DFT results

Tl2Se3 (C2/c) / PBEsol / formation energy -0.19 eV per atom
monoclinic Hf<sub>2</sub>S<sub>2</sub>SeTe (Pm), ultrathin sheet, 1 monolayer / rev-vdW-DF2 / formation energy -1.31 eV per atom